DFT results

| Crystal | Space group | Functional | Hyperbolic bandwidth [eV] | Mean interband ε″ (800–2500 nm) |
|---|---|---|---|---|
| Ca₂MgAl | P4/mmm | r2SCAN | 0.00 | 27 |
| Ag2AuBi | P4/mmm | r2SCAN | 0.00 | 22 |
| Ba₂MgPt₃Ge₄ | P4̄m2 | r2SCAN | 0.00 | 29 |
| La2PdCu | Amm2 | r2SCAN | 0.00 | 34 |
| Sc₆MoAs₂ | P6̄2m | r2SCAN | 0.00 | 29 |
| InGa2 | Cmmm | r2SCAN | 0.00 | 87 |
| Mg₂In₃Sn₃ | Pmmm | r2SCAN | 0.00 | 72 |
| Sr₄In₃ | R3̄ | r2SCAN | 0.00 | 44 |